Relaxed structures from a DFT study of these cases:
- interstitial O in Pd2Al3 (P-3m1)
- interstitial O next to a vacancy of Al in Pd2Al3 (P-3m1)
- off-center O on Pd's site in Pd2Al3 (P-3m1)
- O at a vacancy of Pd near Pd on Al's site in Pd2Al3 (P-3m1)

They can include metastable forms and reference structures, such as a clean host or a free molecule. Learned potentials proposed many of the starting structures, and made any amorphous part.

A periodic cell (Al108OPd71), relaxed in r2SCAN:
180
Lattice="0 0 -15.4877 12.6541 7.3058 -5.1626 0 -14.6116 -5.1626" pbc="T T T"
Al 8.464 -9.717 -23.986
Al 10.551 -5.994 -23.975
O 11.85 -4.406 -24.04
Al 12.575 -2.487 -23.975
Al 10.555 -8.51 -22.476
Al 12.573 -4.824 -22.398
Pd 4.225 -9.743 -21.469
Pd 8.435 -9.737 -21.462
Pd 6.322 -6.091 -21.462
Pd 8.435 -2.434 -21.463
Pd 10.545 1.223 -21.462
Pd 2.097 -13.387 -21.431
Pd 10.538 -6.1 -21.448
Al 4.197 -7.326 -20.635
Al 8.425 -7.308 -20.638
Al 12.643 -7.308 -20.641
Al 10.529 -3.644 -20.614
Al 12.651 0.01 -20.638
Al 10.552 3.681 -20.635
Pd 4.207 -12.168 -19.847
Pd 6.323 -8.524 -19.839
Pd 8.426 -4.87 -19.832
Pd 12.643 -4.864 -19.811
Pd 10.54 -1.209 -19.832
Pd 12.652 2.439 -19.839
Al 4.216 -9.742 -18.826
Al 2.102 -6.125 -18.823
Al 6.319 -6.092 -18.819
Al 10.538 -6.092 -18.811
Al 4.223 -2.442 -18.828
Al 8.432 -2.433 -18.819
Al 6.336 1.217 -18.828
Al 10.544 1.227 -18.819
Al 4.24 -12.157 -17.317
Al 2.102 -8.539 -17.313
Al 6.324 -8.527 -17.317
Al 4.21 -4.88 -17.32
Al 8.434 -4.87 -17.312
Al 6.333 -1.221 -17.319
Al 10.543 -1.216 -17.312
Al 8.44 2.447 -17.32
Pd 2.042 -13.355 -16.383
Pd 0.007 -9.729 -16.286
Pd 4.217 -9.741 -16.299
Pd 2.105 -6.089 -16.3
Pd 6.326 -6.09 -16.296
Pd 10.543 -6.09 -16.295
Pd 0.005 -2.44 -16.307
Pd 4.226 -2.443 -16.307
Pd 8.437 -2.436 -16.296
Pd 6.338 1.215 -16.307
Pd 10.547 1.219 -16.296
Al 2.106 -10.948 -15.478
Al 4.218 -7.304 -15.483
Al 8.435 -7.31 -15.49
Al 2.11 -3.652 -15.487
Al 6.331 -3.656 -15.482
Al 10.549 -3.655 -15.481
Al 4.235 -0.01 -15.529
Al 8.441 -0.002 -15.482
Al 6.326 3.652 -15.487
Al 10.544 3.652 -15.483
Pd 4.2 -12.183 -14.694
Pd 2.109 -8.518 -14.673
Pd 6.328 -8.529 -14.674
Pd 4.217 -4.867 -14.676
Pd 8.439 -4.874 -14.677
Pd 2.096 -1.213 -14.684
Pd 6.334 -1.222 -14.674
Pd 10.55 -1.219 -14.677
Pd 8.433 2.434 -14.676
Pd 10.54 6.085 -14.673
Al 2.098 -13.388 -13.676
Al 4.217 -9.74 -13.66
Al 2.11 -6.082 -13.658
Al 6.329 -6.088 -13.657
Al 10.56 -6.089 -13.656
Al 0 -2.433 -13.664
Al 4.215 -2.422 -13.664
Al 8.447 -2.442 -13.651
Al 2.259 1.131 -13.681
Al 6.314 1.213 -13.664
Al 10.546 1.216 -13.657
Al 8.432 4.866 -13.658
Al 12.652 4.871 -13.66
Al 0 -9.733 -13.649
Al 4.211 -12.177 -12.162
Al 2.114 -8.523 -12.153
Al 6.327 -8.519 -12.154
Al 0.001 -4.866 -12.155
Al 4.222 -4.862 -12.154
Al 8.447 -4.869 -12.153
Al 2.103 -1.246 -12.155
Al 10.549 -1.228 -12.153
Al 8.431 2.428 -12.154
Al 12.651 2.433 -12.154
Al 10.547 6.084 -12.153
Al -0.001 -12.176 -12.133
Al 12.629 -4.856 -12.079
Al 6.35 -1.231 -12.149
Pd 0.001 -9.739 -11.133
Pd 4.223 -9.742 -11.14
Pd 8.444 -9.735 -11.133
Pd 2.113 -6.087 -11.137
Pd 6.33 -6.08 -11.133
Pd 10.527 -6.103 -11.143
Pd 8.462 -2.45 -11.13
Pd -0.001 -2.434 -11.137
Pd 4.228 -2.434 -11.137
Pd 6.331 1.208 -11.137
Pd 10.54 1.211 -11.133
Pd 8.437 4.866 -11.137
Al 4.199 0.011 -10.356
Al 2.108 -10.959 -10.319
Al 6.33 -10.956 -10.317
Al 0.003 -7.303 -10.327
Al 4.224 -7.303 -10.323
Al 8.433 -7.306 -10.336
Al 2.114 -3.651 -10.322
Al 6.345 -3.651 -10.32
Al 8.444 -0.017 -10.32
Al 12.652 0.003 -10.336
Al 6.328 3.647 -10.322
Al 10.545 3.646 -10.323
Al 10.77 -3.783 -10.129
Pd 0.002 -12.177 -9.494
Pd 2.114 -8.521 -9.519
Pd 6.33 -8.523 -9.516
Pd 10.593 -8.461 -9.495
Pd 0.005 -4.868 -9.512
Pd 4.221 -4.866 -9.51
Pd 8.478 -4.862 -9.521
Pd 10.559 -1.259 -9.521
Pd 2.106 -1.199 -9.531
Pd 6.319 -1.213 -9.51
Pd 8.434 2.431 -9.51
Pd 10.545 6.083 -9.519
Al 2.091 -13.384 -8.48
Al 0.008 -9.753 -8.494
Al 4.216 -9.742 -8.498
Al 2.113 -6.085 -8.498
Al 6.345 -6.079 -8.5
Al 4.216 -2.429 -8.499
Al 8.44 -2.437 -8.501
Al 6.321 1.216 -8.499
Al 10.546 1.198 -8.5
Al 8.435 4.865 -8.498
Al 2.115 -8.509 -6.996
Al 6.331 -8.52 -6.996
Al 4.22 -4.875 -6.991
Al 8.427 -4.87 -6.985
Al 2.106 -1.211 -6.999
Al 6.326 -1.217 -6.992
Al 10.541 -1.21 -6.985
Al 8.441 2.436 -6.991
Al 10.536 6.076 -6.996
Pd 0.003 -9.718 -5.981
Pd 2.107 -6.098 -5.97
Pd 0.003 -2.439 -5.978
Pd 4.211 -2.437 -5.976
Pd 2.109 1.217 -5.979
Pd 6.325 1.225 -5.976
Al 0.003 -14.579 -5.308
Al 2.082 -10.977 -5.308
Al 2.108 -3.657 -5.154
Al 6.32 -3.654 -5.164
Al 0 0.001 -5.156
Al 4.218 0 -5.165
Al 8.434 0.006 -5.164
Pd 0.001 -4.873 -4.354
Pd 4.212 -4.882 -4.353
Pd 2.109 -1.215 -4.355
Pd 6.327 -1.218 -4.354
Pd 4.215 2.434 -4.355
Pd 8.442 2.446 -4.353
Pd 2.079 -8.596 -4.332
Al 0 -2.434 -3.336
Al -0.001 -4.875 -1.834
Al 2.123 -1.223 -1.837
Al 4.23 2.426 -1.837

A periodic cell (Al107OPd72), relaxed in r2SCAN:
180
Lattice="0 0 -15.4877 12.6541 7.3058 -5.1626 0 -14.6116 -5.1626" pbc="T T T"
Al 10.583 -6.096 -24.001
Al 12.633 -2.445 -23.976
Pd 4.181 -9.786 -21.469
Pd 6.323 -6.091 -21.458
Pd 10.549 -6.089 -21.458
Pd 8.435 -2.437 -21.457
Pd 10.547 1.206 -21.46
Pd 12.625 4.749 -21.473
Al 8.436 -7.307 -20.657
Al 10.546 -3.658 -20.646
Al 8.44 0 -20.647
Al 10.54 3.65 -20.622
Al 2.111 -10.989 -20.466
Pd 4.253 -12.149 -19.795
Pd 6.323 -8.526 -19.844
Pd 8.437 -4.876 -19.834
Pd 10.548 -1.226 -19.83
Pd 12.65 2.403 -19.819
Al 4.235 -9.726 -18.81
Al 2.112 -6.091 -18.817
Al 6.318 -6.085 -18.82
Al 10.552 -6.086 -18.813
Al 4.219 -2.424 -18.826
Al 8.43 -2.431 -18.82
Al 6.356 1.223 -18.834
Al 10.543 1.207 -18.813
Al 8.477 4.895 -18.833
Al 0.016 -12.188 -17.322
Al 4.185 -12.191 -17.313
Al 2.106 -8.536 -17.314
Al 6.333 -8.514 -17.315
Al 8.437 -4.866 -17.315
Al 4.209 -4.84 -17.312
Al 6.314 -1.198 -17.31
Al 10.546 -1.227 -17.308
Al 8.425 2.433 -17.311
Al 12.65 2.441 -17.314
Al 10.564 6.098 -17.324
Pd 0 -9.745 -16.287
Pd 4.221 -9.738 -16.291
Pd 8.44 -9.732 -16.3
Pd 2.112 -6.105 -16.295
Pd 6.321 -6.076 -16.303
Pd 10.563 -6.08 -16.281
Pd 4.191 -2.372 -16.319
Pd 8.438 -2.434 -16.307
Pd 6.295 1.219 -16.282
Pd 10.541 1.21 -16.295
Pd 8.442 4.875 -16.307
Al 3.874 0.214 -15.851
Al 2.109 -10.967 -15.494
Al 6.33 -10.954 -15.485
Al 0.001 -7.314 -15.483
Al 4.221 -7.303 -15.492
Al 8.435 -7.293 -15.49
Al 10.563 -3.662 -15.459
Al 6.299 -3.621 -15.506
Al 8.415 -0.002 -15.485
Al 12.648 -0.007 -15.486
Al 6.337 3.656 -15.462
Al 10.543 3.652 -15.492
Al 2.109 -3.685 -15.435
Pd 0.003 -12.18 -14.666
Pd 2.11 -8.528 -14.669
Pd 6.334 -8.516 -14.678
Pd 10.547 -8.521 -14.668
Pd 4.221 -4.865 -14.679
Pd 8.417 -4.848 -14.691
Pd 2.144 -1.259 -14.665
Pd 6.286 -1.197 -14.684
Pd 10.534 -1.226 -14.674
Pd 8.441 2.434 -14.677
Pd 12.65 2.433 -14.676
Pd 10.545 6.09 -14.674
Al 2.07 1.171 -13.78
Al 4.225 -9.733 -13.663
Al 2.106 -6.097 -13.652
Al 6.329 -6.075 -13.66
Al 10.502 -6.083 -13.662
Al 0.016 -2.398 -13.681
Al 4.202 -2.416 -13.667
Al 8.397 -2.413 -13.669
Al 6.308 1.214 -13.66
Al 10.538 1.206 -13.658
Al 8.443 4.871 -13.661
Al 12.652 4.867 -13.661
Al 0.004 -9.752 -13.645
Al 4.224 -12.17 -12.173
Al 6.346 -8.509 -12.157
Al 4.213 -4.862 -12.155
Al 8.424 -4.853 -12.156
Al 2.106 -1.208 -12.164
Al 6.306 -1.207 -12.162
Al 10.554 -1.24 -12.152
Al 8.432 2.434 -12.156
Al 12.652 2.423 -12.158
Al 10.549 6.09 -12.152
Al 0.019 -12.185 -12.129
Al 2.115 -8.53 -12.149
Al 10.647 -8.46 -12.124
Al 12.544 -4.898 -12.099
Pd 4.234 -9.718 -11.155
Pd 2.1 1.209 -11.163
Pd 0.008 -9.763 -11.115
Pd 2.106 -6.092 -11.132
Pd 6.325 -6.082 -11.136
Pd 10.46 -6.043 -11.141
Pd -0.001 -2.435 -11.137
Pd 4.215 -2.433 -11.131
Pd 8.42 -2.422 -11.142
Pd 6.324 1.222 -11.133
Pd 10.543 1.204 -11.14
Al 2.133 -10.961 -10.3
Al 4.224 -7.302 -10.33
Al 8.443 -7.304 -10.308
Al 2.106 -3.654 -10.327
Al 6.322 -3.649 -10.328
Al 10.526 -3.638 -10.306
Al 0.002 -0.001 -10.321
Al 4.211 0.002 -10.327
Al 8.431 0.002 -10.331
Al 10.543 3.646 -10.345
Pd 4.268 -12.138 -9.584
Pd 2.112 -8.523 -9.515
Pd 6.34 -8.521 -9.511
Pd 4.215 -4.869 -9.511
Pd 8.413 -4.856 -9.498
Pd 12.646 -4.833 -9.496
Pd 2.108 -1.22 -9.512
Pd 6.321 -1.215 -9.513
Pd 10.539 -1.219 -9.51
Pd 4.217 2.434 -9.518
Pd 8.441 2.441 -9.516
Pd 12.65 2.404 -9.531
Pd 0.066 -12.215 -9.431
Al 0.008 -9.749 -8.488
Al 4.218 -9.731 -8.511
Al 2.111 -6.094 -8.496
Al 6.326 -6.088 -8.491
Al 4.217 -2.435 -8.494
Al 8.425 -2.436 -8.493
Al 2.11 1.214 -8.502
Al 6.335 1.219 -8.502
Al 10.544 1.212 -8.497
Al 12.598 4.807 -8.519
Al 8.461 4.886 -8.491
Al 2.109 -8.537 -6.989
Al 6.314 -8.537 -6.991
Al 4.216 -4.878 -6.99
Al 8.445 -4.876 -6.989
Al 2.109 -1.219 -6.987
Al 6.329 -1.214 -6.991
Al 10.542 -1.224 -6.986
Al 8.454 2.445 -6.994
Pd 0.027 -9.767 -5.982
Pd 2.11 -6.097 -5.977
Pd 0.003 -2.442 -5.976
Pd 4.215 -2.437 -5.971
Pd 2.124 1.209 -5.965
Pd 6.349 1.22 -5.989
Pd 8.458 4.885 -5.982
Al -0.001 -7.334 -5.181
Al 4.214 -7.325 -5.177
Al 2.106 -3.666 -5.166
Al 6.327 -3.656 -5.163
Al -0.001 -0.013 -5.17
Al 4.232 0.001 -5.177
Al 6.36 3.672 -5.19
Pd 4.214 -4.874 -4.351
Pd 6.326 -1.215 -4.351
Pd 10.595 6.114 -4.359
Pd 2.107 -8.518 -4.34
Pd 2.093 -1.231 -4.329
Pd 8.446 2.442 -4.35
Al 2.159 1.123 -3.329
Al 4.341 2.491 -1.887
Al 0.002 -4.906 -1.831
Al 1.981 -1.433 -1.82
O 3.094 1.142 -1.795
Pd 0.28 0.141 -0.58

A periodic cell (Al107OPd72), relaxed in r2SCAN:
180
Lattice="0 0 -15.4877 12.6541 7.3058 -5.1626 0 -14.6116 -5.1626" pbc="T T T"
Al 8.422 -9.741 -24.003
Al 10.743 -5.967 -23.966
Al 12.642 -2.545 -23.954
O 10.939 -6.883 -22.437
Pd 4.221 -9.741 -21.466
Pd 8.444 -9.693 -21.467
Pd 6.36 -6.104 -21.456
Pd 8.465 -2.436 -21.455
Pd 10.539 1.231 -21.464
Pd 12.63 -2.273 -21.403
Al 12.261 -7.001 -21.133
Al 10.638 -3.757 -20.766
Al 6.326 -10.954 -20.65
Al 4.222 -7.307 -20.648
Al 6.333 -3.649 -20.609
Al 8.439 -0.003 -20.639
Al 12.65 0.042 -20.601
Al 8.472 -7.303 -20.476
Pd 8.49 -4.874 -19.89
Pd 4.2 -12.179 -19.832
Pd 6.313 -8.529 -19.829
Pd 10.524 -1.214 -19.822
Al 10.584 -6.1 -18.893
Al 1.965 -13.325 -18.777
Al 4.197 -9.757 -18.812
Al 2.115 -6.092 -18.822
Al 6.33 -6.077 -18.819
Al 4.222 -2.433 -18.818
Al 8.454 -2.445 -18.822
Al 12.652 -2.447 -18.813
Al 6.33 1.22 -18.819
Al 10.541 1.222 -18.817
Pd 0.095 -12.011 -17.39
Al 10.521 5.956 -17.384
Al 2.087 -8.501 -17.318
Al 6.314 -8.529 -17.316
Al 10.543 -8.509 -17.31
Al 4.221 -4.867 -17.312
Al 8.465 -4.882 -17.343
Al 12.641 -4.875 -17.317
Al 6.332 -1.218 -17.313
Al 10.548 -1.212 -17.316
Al 8.432 2.46 -17.313
Pd 4.194 -9.753 -16.297
Pd 2.116 -6.072 -16.297
Pd 6.332 -6.086 -16.303
Pd 10.542 -6.089 -16.313
Pd 0.015 -2.454 -16.323
Pd 4.221 -2.434 -16.293
Pd 8.439 -2.44 -16.299
Pd 12.653 -2.427 -16.29
Pd 2.141 1.199 -16.322
Pd 6.325 1.22 -16.294
Pd 10.545 1.232 -16.298
Pd 12.638 4.949 -16.285
Al 2.038 -10.988 -15.625
Al 6.308 -10.965 -15.497
Al 4.215 -7.311 -15.493
Al 8.434 -7.309 -15.502
Al 6.331 -3.653 -15.488
Al 10.545 -3.654 -15.496
Al 2.116 -3.64 -15.473
Al 4.216 0.002 -15.465
Al 8.437 0.006 -15.494
Al 10.552 3.658 -15.463
Pd 4.204 -12.172 -14.677
Pd 2.119 -8.521 -14.665
Pd 6.317 -8.525 -14.681
Pd 0.004 -4.856 -14.67
Pd 4.227 -4.874 -14.673
Pd 8.433 -4.872 -14.675
Pd 2.104 -1.201 -14.669
Pd 6.335 -1.217 -14.675
Pd 10.539 -1.209 -14.679
Pd 8.432 2.446 -14.681
Pd 0.022 -12.18 -14.625
Pd 10.554 6.051 -14.633
Al 4.2 -9.747 -13.663
Al 8.423 -9.746 -13.671
Al 2.115 -6.087 -13.655
Al 6.332 -6.091 -13.654
Al 10.533 -6.098 -13.675
Al 0.007 -2.43 -13.668
Al 4.215 -2.432 -13.658
Al 8.44 -2.444 -13.654
Al 6.317 1.223 -13.658
Al 10.546 1.224 -13.66
Al 8.432 4.854 -13.652
Al 4.212 -12.178 -12.156
Al 2.106 -8.514 -12.153
Al 6.321 -8.526 -12.158
Al 6.327 -1.224 -12.153
Al 10.548 -1.209 -12.158
Al 8.427 2.424 -12.154
Al 4.227 -4.869 -12.149
Al 8.441 -4.889 -12.138
Al 0.003 -4.829 -12.144
Al 2.106 -1.214 -12.145
Al 4.182 2.393 -12.148
Pd 10.524 -6.118 -11.158
Pd 4.214 -9.737 -11.138
Pd 2.112 -6.076 -11.137
Pd 6.347 -6.087 -11.118
Pd 8.434 -2.453 -11.127
Pd 4.236 -2.45 -11.142
Pd 2.11 1.128 -11.078
Pd 6.323 1.208 -11.139
Pd 10.541 1.215 -11.138
Pd 8.426 4.862 -11.134
Al 10.55 -3.642 -10.388
Al 2.109 -10.956 -10.329
Al 0 -7.296 -10.335
Al 4.217 -7.298 -10.33
Al 8.448 -7.323 -10.301
Al 6.355 -3.672 -10.288
Al 2.098 -3.633 -10.328
Al 4.208 -0.008 -10.317
Al 8.435 -0.007 -10.323
Al 10.541 3.647 -10.326
Al 12.653 7.303 -10.325
Pd -0.001 -12.178 -9.53
Pd 2.11 -8.514 -9.517
Pd 6.322 -8.528 -9.516
Pd 0.006 -4.866 -9.515
Pd 4.219 -4.862 -9.511
Pd 2.105 -1.234 -9.491
Pd 6.321 -1.224 -9.514
Pd 10.554 -1.224 -9.514
Pd 8.425 2.432 -9.518
Pd 10.542 6.08 -9.524
Pd 8.517 -4.907 -9.432
Al 0 -9.726 -8.507
Al 4.215 -9.743 -8.497
Al 2.117 -6.077 -8.495
Al 6.32 -6.109 -8.497
Al 0.009 -2.419 -8.497
Al 4.197 -2.426 -8.498
Al 8.459 -2.407 -8.499
Al 2.101 1.212 -8.485
Al 6.309 1.21 -8.5
Al 10.543 1.22 -8.5
Al 0.003 -12.179 -7.05
Al 2.113 -8.512 -6.995
Al 6.329 -8.526 -6.988
Al 0.002 -4.869 -6.993
Al 4.243 -4.874 -6.985
Al 8.301 -4.777 -6.978
Al 2.107 -1.218 -6.989
Al 6.342 -1.236 -6.988
Al 10.555 -1.188 -6.989
Al 8.424 2.423 -6.999
Al 10.532 6.072 -7.019
Pd 0.004 -9.708 -5.999
Pd 2.119 -6.087 -5.97
Pd 0 -2.438 -5.971
Pd 4.224 -2.44 -5.973
Pd 2.109 1.215 -5.965
Pd 6.33 1.208 -5.975
Pd 8.412 4.852 -5.997
Al 2.117 -10.955 -5.197
Al 0.004 -7.308 -5.153
Al 2.113 -3.655 -5.169
Al 4.22 -0.003 -5.174
Al 6.32 3.646 -5.171
Al 10.542 3.644 -5.183
Pd 0 -12.183 -4.565
Pd 2.105 -8.534 -4.351
Pd 0.001 -4.875 -4.356
Pd 2.115 -1.225 -4.355
Pd 4.221 2.435 -4.356
Pd 10.541 6.033 -4.427
Pd 4.226 -4.869 -4.346
Pd 6.327 -1.218 -4.343
Pd 8.432 2.437 -4.35
Al 0.004 -2.438 -3.343
Al 2.121 1.208 -3.342
Al 0.006 -4.878 -1.834
Al 2.12 -1.223 -1.831
Al 4.227 2.431 -1.83
Al 0.002 -0.024 -0.053

A periodic cell (Al107OPd72), relaxed in r2SCAN:
180
Lattice="0 0 -15.4877 12.6541 7.3058 -5.1626 0 -14.6116 -5.1626" pbc="T T T"
Al 10.622 -6.044 -23.926
Al 12.635 -2.602 -23.926
Al 10.427 -8.459 -22.498
Pd 12.443 -4.992 -22.476
O 9.607 -6.63 -22.44
Pd 4.218 -9.741 -21.47
Pd 8.439 -9.722 -21.45
Pd 6.345 -6.095 -21.45
Pd 8.485 -2.5 -21.475
Pd 10.544 1.218 -21.462
Al 8.637 -7.19 -20.827
Al 12.563 -7.162 -20.78
Al 10.624 -3.804 -20.78
Al 8.45 -0.039 -20.661
Al 6.323 -10.951 -20.641
Al 4.222 -7.313 -20.641
Al 6.331 -3.658 -20.639
Al 12.652 0.002 -20.635
Pd 4.204 -12.168 -19.834
Pd 6.354 -8.508 -19.849
Pd 8.441 -4.855 -19.847
Pd 10.542 -1.242 -19.833
Pd 12.647 2.439 -19.836
Al 10.545 -6.088 -18.896
Al 1.955 -13.328 -18.763
Al 4.231 -9.734 -18.823
Al 8.451 -9.723 -18.827
Al 2.112 -6.102 -18.819
Al 6.35 -6.085 -18.827
Al 4.22 -2.442 -18.82
Al 8.451 -2.44 -18.824
Al 6.334 1.211 -18.821
Al 10.544 1.2 -18.822
Al 8.431 4.852 -18.827
Al 12.644 4.899 -18.819
Al 2.084 -8.533 -17.318
Al 6.333 -8.52 -17.326
Al 10.552 -8.502 -17.326
Al 4.217 -4.872 -17.316
Al 8.458 -4.875 -17.326
Al 12.641 -4.878 -17.304
Al 6.329 -1.219 -17.315
Al 10.546 -1.221 -17.316
Al 8.436 2.447 -17.312
Al 12.644 2.479 -17.314
Pd 0 -9.679 -16.256
Pd 4.217 -9.741 -16.3
Pd 2.106 -6.087 -16.297
Pd 6.328 -6.085 -16.302
Pd 10.542 -6.09 -16.309
Pd -0.001 -2.444 -16.304
Pd 4.216 -2.431 -16.294
Pd 8.437 -2.434 -16.295
Pd 2.125 1.205 -16.304
Pd 6.324 1.218 -16.297
Pd 10.543 1.223 -16.298
Pd 12.623 4.945 -16.312
Al 2.079 -10.976 -15.578
Al 6.324 -10.959 -15.496
Al 4.217 -7.308 -15.496
Al 8.437 -7.306 -15.497
Al 6.325 -3.651 -15.486
Al 10.544 -3.653 -15.488
Al 2.106 -3.647 -15.48
Al 4.21 0.008 -15.46
Al 8.435 0.005 -15.487
Al 12.651 0.011 -15.498
Al 10.543 3.659 -15.476
Pd 4.227 -12.165 -14.664
Pd 2.123 -8.522 -14.664
Pd 6.328 -8.523 -14.68
Pd 4.216 -4.872 -14.678
Pd 8.43 -4.869 -14.679
Pd 12.653 -4.871 -14.678
Pd 2.097 -1.205 -14.67
Pd 6.326 -1.215 -14.676
Pd 10.542 -1.209 -14.674
Pd 8.431 2.441 -14.676
Pd 12.648 2.449 -14.678
Pd 10.561 6.084 -14.684
Pd 0.027 -12.161 -14.602
Al 4.213 -9.744 -13.659
Al 2.099 -6.086 -13.656
Al 6.323 -6.091 -13.662
Al 10.533 -6.095 -13.669
Al 4.208 -2.43 -13.657
Al 8.437 -2.434 -13.659
Al 12.652 -2.427 -13.655
Al 6.317 1.227 -13.657
Al 10.541 1.223 -13.657
Al 2.104 -13.389 -13.641
Al 0.002 -9.748 -13.641
Al 6.324 -8.525 -12.156
Al 4.21 -4.866 -12.155
Al 8.427 -4.876 -12.159
Al 12.644 -4.877 -12.182
Al 2.116 -1.199 -12.151
Al 6.322 -1.215 -12.154
Al 10.546 -1.211 -12.151
Al 4.197 2.418 -12.155
Al 8.434 2.435 -12.154
Al 2.109 -8.517 -12.148
Pd 10.51 -6.109 -11.15
Pd 0 -9.734 -11.119
Pd 4.219 -9.741 -11.134
Pd 2.101 -6.07 -11.135
Pd 6.32 -6.089 -11.137
Pd 4.218 -2.436 -11.137
Pd 8.428 -2.432 -11.142
Pd 12.651 -2.415 -11.141
Pd 2.163 1.187 -11.093
Pd 6.327 1.215 -11.135
Pd 10.548 1.214 -11.132
Pd 8.439 4.869 -11.14
Al 10.533 -3.651 -10.358
Al 2.111 -10.958 -10.32
Al 4.211 -7.301 -10.326
Al 8.432 -7.308 -10.322
Al 6.324 -3.656 -10.325
Al 2.082 -3.622 -10.336
Al 4.218 -0.003 -10.31
Al 8.439 -0.005 -10.317
Al 10.546 3.65 -10.323
Pd 12.641 -4.878 -9.666
Pd 2.107 -8.515 -9.513
Pd 6.328 -8.523 -9.512
Pd 4.207 -4.863 -9.514
Pd 8.444 -4.858 -9.519
Pd 2.086 -1.208 -9.508
Pd 6.327 -1.225 -9.511
Pd 10.551 -1.234 -9.508
Pd 8.434 2.435 -9.515
Pd 10.543 6.082 -9.517
Al 4.217 -9.741 -8.497
Al 2.106 -6.079 -8.496
Al 6.309 -6.083 -8.502
Al 8.456 -2.458 -8.493
Al 0.004 -2.42 -8.499
Al 4.202 -2.427 -8.497
Al 6.323 1.208 -8.493
Al 10.544 1.206 -8.495
Al 8.431 4.868 -8.5
Al 2.105 -8.518 -6.989
Al 6.33 -8.522 -6.988
Al 8.433 -5.005 -7.01
Al 0 -4.868 -6.99
Al 4.228 -4.877 -6.987
Al 2.106 -1.215 -6.991
Al 6.36 -1.248 -6.989
Al 10.565 -1.22 -6.988
Al 4.224 2.432 -6.986
Al 8.436 2.426 -6.992
Al 10.536 6.083 -6.996
Pd 2.108 -6.091 -5.972
Pd 0.002 -2.435 -5.97
Pd 4.222 -2.44 -5.973
Pd 2.115 1.214 -5.957
Pd 6.339 1.202 -5.972
Pd 8.432 4.865 -5.974
Al 2.106 -10.96 -5.178
Al 2.113 -3.657 -5.162
Al 0 -0.001 -5.163
Al 4.226 -0.008 -5.172
Al 6.328 3.645 -5.163
Al 10.541 3.652 -5.162
Al 12.649 7.295 -5.196
Al 0.003 -7.317 -5.135
Pd 0.002 -4.872 -4.351
Pd 4.22 -4.878 -4.351
Pd 6.336 -1.23 -4.353
Pd 4.224 2.43 -4.351
Pd 8.437 2.422 -4.351
Pd 10.56 6.089 -4.356
Pd 2.11 -8.54 -4.347
Pd 2.115 -1.224 -4.349
Al 0.002 -2.435 -3.334
Al 2.115 1.212 -3.33
Al 0 -4.876 -1.829
Al 2.115 -1.22 -1.826
Al 4.221 2.429 -1.826
